{"formula": "ruthenium palladium phosphide (RuPdP)", "sg": "#129", "xc": "DFT-r2SCAN", "density of states within about 0.2 eV of the Fermi level [states/eV per atom]": 0.631, "Drude plasma energy (mean over directions) [eV]": 4.413, "Drude plasma energy (in the basal plane) [eV]": 4.583, "Drude plasma energy (along c) [eV]": 4.051, "resistivity times mean free path, ρλ (mean over directions) [10⁻¹⁶ Ω m²]": 11.53, "resistivity times mean free path, ρλ (in the basal plane) [10⁻¹⁶ Ω m²]": 11.33}
{"formula": "Pt-Mg-Ga compound Pt2MgGa", "sg": "#123", "xc": "AM05", "density of states within about 0.2 eV of the Fermi level [states/eV per atom]": 0.289, "mean Fermi velocity [10⁵ m/s]": 7.445}
{"formula": "Al-Zr-Zn-Sn compound AlZrZnSn", "sg": "#47", "xc": "r2SCAN+D3(BJ)-ATM", "density of states within about 0.2 eV of the Fermi level [states/eV per atom]": 0.432, "mean Fermi velocity [10⁵ m/s]": 6.319}
{"formula": "Ta2Si3C5", "sg": "#156", "xc": "DFT-PBEsol", "density of states within about 0.2 eV of the Fermi level [states/eV per atom]": 0.306}
{"formula": "Hf3ZrCN2", "sg": "#107", "xc": "DFT-PBEsol", "density of states within about 0.2 eV of the Fermi level [states/eV per atom]": 0.487, "shear modulus (Hill average) [GPa]": 120.6, "Young's modulus (Hill average) [GPa]": 306.8, "elastic constant C11 [GPa]": 416.0, "elastic constant C12 [GPa]": 156.2, "elastic constant C13 [GPa]": 123.0}
{"formula": "GaGe2Sb", "sg": "#122", "xc": "DFT-PBEsol", "density of states within about 0.2 eV of the Fermi level [states/eV per atom]": 0.037}
{"formula": "Nb-V-Sn compound Nb3VSn2", "sg": "#38", "xc": "optB86b-vdW", "density of states within about 0.2 eV of the Fermi level [states/eV per atom]": 0.543}
{"formula": "Pd-Sn compound Pd5Sn", "sg": "#5", "case": "at the lattice parameters of Ag5Sn", "xc": "DFT (LDA)", "density of states within about 0.2 eV of the Fermi level [states/eV per atom]": 0.868}
{"formula": "Ba2Ag2Al", "sg": "Immm", "xc": "rVV10", "density of states within about 0.2 eV of the Fermi level [states/eV per atom]": 0.715}
{"formula": "zirconium molybdenum nitride (ZrMoN2)", "sg": "#38", "xc": "DFT-PBEsol", "density of states within about 0.2 eV of the Fermi level [states/eV per atom]": 0.287, "shear modulus (Hill average) [GPa]": 183.6, "Young's modulus (Hill average) [GPa]": 457.4, "Poisson's ratio (Hill average)": 0.246, "longitudinal speed of sound in a polycrystal [km/s]": 8.153, "transverse speed of sound in a polycrystal [km/s]": 4.734}
{"formula": "titanium telluride (Ti5Te)", "sg": "#65", "case": "at p = 4 GPa", "xc": "DFT-r2SCAN", "density of states within about 0.2 eV of the Fermi level [states/eV per atom]": 1.135}
{"formula": "scandium titanium nitride (ScTiN)", "sg": "#187", "xc": "TPSS", "remark": "doubtful: the average over energy may be far from the value at the Fermi level itself, and can even change the other way", "density of states within about 0.2 eV of the Fermi level [states/eV per atom]": 0.493}
{"formula": "LaRu2Si2N", "sg": "#139", "case": "-3% [110] uniaxial strain", "xc": "DFT-HSE06", "density of states within about 0.2 eV of the Fermi level [states/eV per atom]": 0.165, "energy relative to the unstrained cell [meV/atom]": 10.32, "uniaxial stress, positive in tension [GPa]": -6.970}
{"formula": "Zr-Pd-Bi compound Zr2PdBi3", "sg": "#115", "case": "at the lattice parameters of Zr2PdSb3", "xc": "DFT-HSE06", "density of states within about 0.2 eV of the Fermi level [states/eV per atom]": 0.400}
{"formula": "Cu5Ga", "sg": "Cmmm", "case": "+2% biaxial strain in the (001) plane", "xc": "DFT-HSE06", "density of states within about 0.2 eV of the Fermi level [states/eV per atom]": 0.226, "mean in-plane stress, positive in tension [GPa]": 0.433}
{"formula": "Nb-Ti-Ir compound Nb2Ti3Ir", "sg": "#166", "xc": "DFT-HSE06", "density of states within about 0.2 eV of the Fermi level [states/eV per atom]": 0.683, "shear modulus (Hill average) [GPa]": 91.59, "Young's modulus (Hill average) [GPa]": 235.4, "elastic constant C11 [GPa]": 278.2, "elastic constant C12 [GPa]": 86.67, "elastic constant C13 [GPa]": 151.8}
{"formula": "silver cadmium vanadium telluride (Ag2CdVTe4)", "sg": "#121", "case": "-1% [001] uniaxial strain", "xc": "N12", "density of states within about 0.2 eV of the Fermi level [states/eV per atom]": 0.385, "spin polarisation near the Fermi level [%]": 97.89, "largest spin moment on one atom [μB]": 1.093, "energy relative to the unstrained cell [meV/atom]": 0.174, "uniaxial stress, positive in tension [GPa]": -0.202}
{"formula": "Mg-Zr-Zn compound MgZrZn2", "sg": "#38", "xc": "HSEsol", "density of states within about 0.2 eV of the Fermi level [states/eV per atom]": 0.389, "mean Fermi velocity [10⁵ m/s]": 4.835}
{"formula": "Mo-Pt-Al compound Mo5PtAl2", "sg": "#115", "case": "at the lattice parameters of Mo5CuAl2", "xc": "HISS", "density of states within about 0.2 eV of the Fermi level [states/eV per atom]": 0.514}
{"formula": "TaNb3AsP3", "sg": "#25", "xc": "LAK", "density of states within about 0.2 eV of the Fermi level [states/eV per atom]": 0.109}
{"formula": "In3Ga2N4As", "sg": "R3m", "xc": "WC", "density of states within about 0.2 eV of the Fermi level [states/eV per atom]": 0.041}
{"formula": "Ta-V-Mn-Co compound Ta2VMnCo2", "sg": "#12", "xc": "DFT-PBEsol", "density of states within about 0.2 eV of the Fermi level [states/eV per atom]": 1.258, "spin polarisation near the Fermi level [%]": -9.51, "shear modulus (Hill average) [GPa]": 111.4, "Young's modulus (Hill average) [GPa]": 290.9, "largest spin moment on one atom [μB]": 0.754, "Poisson's ratio (Hill average)": 0.305}
{"formula": "Ta-W compound TaW5", "sg": "#65", "case": "-1.2% [001] uniaxial strain", "xc": "r2SCAN+D3(BJ)", "density of states within about 0.2 eV of the Fermi level [states/eV per atom]": 0.338, "energy relative to the unstrained cell [meV/atom]": 2.647, "uniaxial stress, positive in tension [GPa]": -4.462}
{"formula": "Ni8Sn", "sg": "I4/mmm", "xc": "SOGGA", "density of states within about 0.2 eV of the Fermi level [states/eV per atom]": 1.442, "spin polarisation near the Fermi level [%]": -52.89, "largest spin moment on one atom [μB]": 0.354}
{"formula": "W-Al compound WAl2", "sg": "#63", "xc": "optB86b-vdW", "density of states within about 0.2 eV of the Fermi level [states/eV per atom]": 0.264}
{"formula": "La-In-Pb compound La6InPb3", "sg": "#25", "xc": "vdW-DF-cx", "remark": "doubtful", "density of states within about 0.2 eV of the Fermi level [states/eV per atom]": 1.142}
{"formula": "PtSnTe3S", "sg": "P3m1", "case": "-0.5% uniaxial strain along [11-20]", "xc": "rev-vdW-DF2", "density of states within about 0.2 eV of the Fermi level [states/eV per atom]": 0.498, "energy relative to the unstrained cell [meV/atom]": 0.109, "uniaxial stress, positive in tension [GPa]": -0.303}
{"formula": "vanadium tungsten boride (VWB2)", "sg": "#38", "case": "at p = 10 GPa", "xc": "r2SCAN+rVV10", "density of states within about 0.2 eV of the Fermi level [states/eV per atom]": 0.402, "mean Fermi velocity [10⁵ m/s]": 5.152}
{"formula": "Cd-Cu compound Cd4Cu", "sg": "#139", "xc": "DFT (LDA)", "density of states within about 0.2 eV of the Fermi level [states/eV per atom]": 0.352}
{"formula": "Ti2GaC", "sg": "R3m", "xc": "DFT-PBEsol", "density of states within about 0.2 eV of the Fermi level [states/eV per atom]": 0.322, "mean Fermi velocity [10⁵ m/s]": 4.468, "shear modulus (Hill average) [GPa]": 111.3, "Young's modulus (Hill average) [GPa]": 267.3, "elastic constant C11 [GPa]": 318.9, "elastic constant C12 [GPa]": 75.99}
{"formula": "barium copper phosphide (BaCu2P2)", "sg": "#139", "xc": "DFT-r2SCAN", "density of states within about 0.2 eV of the Fermi level [states/eV per atom]": 0.492, "shear modulus (Hill average) [GPa]": 37.09, "Young's modulus (Hill average) [GPa]": 94.84, "elastic constant C11 [GPa]": 150.4, "elastic constant C12 [GPa]": 22.03, "elastic constant C13 [GPa]": 57.47}
{"formula": "Ge7C", "sg": "Amm2", "case": "+0.8% biaxial strain in the (001) plane", "xc": "SOGGA", "density of states within about 0.2 eV of the Fermi level [states/eV per atom]": 0.143, "energy relative to the unstrained cell [meV/atom]": 0.925, "mean in-plane stress, positive in tension [GPa]": 0.979}